Simulation summary

According to r2SCAN, for its lowest face, Sr2ZnGe2O7 (space group P-42_1m, no. 113) has a surface energy γ of 0.89 J m-2 and an ionisation potential (IP) of the facet of 5.76 eV.
According to r2SCAN+rVV10, for its lowest face, ThSbSe (space group P4/nmm) has a surface energy γ of 0.76 J m-2 and a work function of 3.44 eV.
According to r2SCAN+rVV10, for its lowest face, Cu8Ge (space group Cmcm, no. 63) has a surface energy γ of 1.51 J m-2 and a work function of 4.82 eV.
At the r2SCAN, for its lowest face level, ZrTa3C4 (space group I4/mmm, no. 139) shows a surface energy γ of 1.68 J m-2 and a work function of 3.42 eV.
According to r2SCAN+rVV10, for its lowest face, chalcopyrite CuAlTe2 has a surface energy γ of 0.52 J m-2 and an ionisation potential (IP) of the facet of 5.19 eV.
According to r2SCAN+rVV10, for its lowest face, AgIn2SbTe2 (space group I-4m2, no. 119) has a surface energy γ of 0.30 J m-2 and an ionisation potential (IP) of the facet of 5.06 eV.
At the r2SCAN, for its lowest face level, Ni2B (space group I4/mcm, no. 140) shows a surface energy γ of 2.41 J m-2 and a work function of 5.23 eV.
According to r2SCAN, for its lowest face, In6TeO12 (space group R-3, no. 148) has a surface energy γ of 0.84 J m-2 and an ionisation potential (IP) of the facet of 7.16 eV.
At the r2SCAN, for its lowest face level, HfCuGa (space group P63/mmc) shows a surface energy γ of 1.68 J m-2 and a work function of 4.09 eV.
At the r2SCAN, for its lowest face level, ScRuAl (space group I4mm, no. 107) shows a surface energy γ of 1.41 J m-2 and a work function of 3.29 eV.
According to r2SCAN+U, for its lowest face, ilmenite-type CuVO3 (space group R-3) has a surface energy γ of 0.50 J m-2 and an ionisation potential (IP) of the facet of 5.26 eV.
According to r2SCAN, for its lowest face, α-Ta5Si3 (space group I4/mcm, no. 140) has a surface energy γ of 2.42 J m-2 and a work function of 4.45 eV.
At the r2SCAN+rVV10, for its lowest face level, Tb2Pt6Al (space group C2/m, no. 12) shows a surface energy γ of 1.23 J m-2 and a work function of 4.68 eV.
At the r2SCAN+rVV10, for its lowest face level, ZnIn2Se4 (space group I-4) shows a surface energy γ of 0.62 J m-2 and an ionisation potential (IP) of the facet of 6.08 eV.
At the r2SCAN, for its lowest face level, ScHfSi2 (space group Amm2, no. 38) shows a surface energy γ of 1.49 J m-2 and a work function of 4.13 eV.
At the r2SCAN+rVV10, for its lowest face level, Zr2CuSb3 (space group P-4m2, no. 115) shows a surface energy γ of 0.89 J m-2 and a work function of 4.71 eV.
At the r2SCAN, for its lowest face level, Ta2W3Mo4 (space group P-3m1, no. 164) shows a surface energy γ of 3.20 J m-2 and a work function of 4.66 eV.
According to r2SCAN, for its lowest face, HoNi2Si3 (space group I4/mmm) has a surface energy γ of 1.57 J m-2 and a work function of 4.22 eV.
According to r2SCAN, for its lowest face, HfTaAs (space group Pnma, no. 62) has a surface energy γ of 1.78 J m-2 and a work function of 4.02 eV.
At the r2SCAN, for its lowest face level, Ti3RuPd4 (space group P4/mmm, no. 123) shows a surface energy γ of 1.81 J m-2 and a work function of 4.64 eV.
At the r2SCAN+rVV10, for its lowest face level, CuPSe (space group Pnma) shows a surface energy γ of 0.50 J m-2 and a work function of 5.35 eV.
At the r2SCAN+rVV10, for its lowest face level, Cs4TlBi3 (space group Pmm2, no. 25) shows a surface energy γ of 0.15 J m-2 and a work function of 2.01 eV.
At the r2SCAN, for its lowest face level, SrPd (space group Cmcm, no. 63) shows a surface energy γ of 0.45 J m-2 and a work function of 2.53 eV.
At the r2SCAN, for its lowest face level, Hf3FeN (space group Cmcm, no. 63) shows a surface energy γ of 1.96 J m-2 and a work function of 3.91 eV.